lithium bismuth zirconium oxide (LiBiZr₂O₆) (space group P4/mmm); DFT (PBE); lowest optical phonon at the zone centre (negative if imaginary): -232.4 cm⁻¹
lead hafnium titanium oxide (Pb₃HfTi₂O₉) (space group Pmm2); DFT (PBEsol) (remark: doubtful); hole mass (harmonic mean over directions): 0.494 m_e
potassium lithium sulfide (KLiS) (space group P6₃/mmc); DFT (PBE); bulk modulus: 27 GPa
zinc-blende BeSe; LDA (VWN); calculated band gap: 2.52 eV; vs experimental value: band gap = 4.3 eV (adamantine, 300 K)
calcium hafnium aluminum antimonide (CaHfAl₅Sb₅) (space group Cm), biaxial ε∥ = -0.5%, (010) plane; DFT (PBEsol); lattice constant a: 13.77 Å; lattice constant b: 4.011 Å; lattice constant c: 10.94 Å; density: 5.904 g/cm³; mean distance to the nearest neighbour: 2.814 Å; shortest distance from Sb to its first shell of neighbours: 2.690 Å
hafnium nitride (HfN) (space group P6₃/mmc), under uniaxial strain of +3.6% in the [0001] direction, other dimensions fixed; DFT (PBE) (remark: without LO-TO splitting); highest zone-center phonon: 575 cm⁻¹
ordered Ge₀.₆₂₅Si₀.₃₇₅ (space group P3m1), biaxial ε∥ = +1.5%, (0001) plane; GFN1-xTB (tight binding); energy relative to the unstrained cell: 4.940 meV/atom; mean in-plane stress, positive in tension: 2.198 GPa
In₂Ga₂P₃Sb (space group Cmm2); PBE+D3(BJ) (remark: doubtful: it includes the strain energy of another functional's geometry); formation energy: -0.18 eV per atom
beta-Si3N4 (space group P63/m), -1.5% uniaxial strain along [0001], other dimensions held; r2SCAN meta-GGA; calculated band gap: 5.18 eV; vs experimental value: unstrained Si3N4 (amorphous): band gap = 5.0 eV (stoichiometric)
graphite (C) (space group P6₃/mmc), shear strain of +3.38% between the [11̄00] and [112̄0] directions; vdW-DF-cx (remark: without LO-TO splitting); highest zone-center phonon: 1617 cm⁻¹; vs experimental value: unstrained C (hexagonal graphite, P63/mmc): highest zone-centre phonon = 1588 cm⁻¹ (298 K, E1u mode, infrared-active, infrared reflectance)
Ga₅AlPAs₅ (space group P3m1), uniaxial [11̄00] strain of +1.5%; DFT (PBE); electron effective mass: 0.04 electron masses
AlInGa2S6 (space group R3), +5.4% shear strain between [0001] and [1-100]; HSE06@PBE; calculated smallest direct gap: 2.069 eV
Cd3ZnS2Se2 (space group Pm); HSE06@PBE; calculated band gap: 1.79 eV
Au₂AlGaSe₂Te₂, two-dimensional crystal; HSE06+D3(BJ); calculated smallest direct gap: 0.877 eV
calcium bismuth oxide (CaBi₂O₆) (space group P4₂/mnm); DFT (PBE); formation energy: -1.24 eV per atom
BaPbOS (space group R3m), uniaxial [0001] strain of -1%; RPBE; electron effective mass: 0.30 electron masses